Calculated properties

crystal; space group; theory; unsigned quadrupole coupling constant (QCC) of Sr [MHz]; maximum strontium nuclear quadrupole resonance (NQR) frequency [MHz]; electric field gradient Vzz at Cd [×10²¹ V/m²]; Cd quadrupolar asymmetry parameter ηQ
BaSrCdAs2; Cmc21; r²SCAN+rVV10; 21.8; 3.62; 4.82; 0.99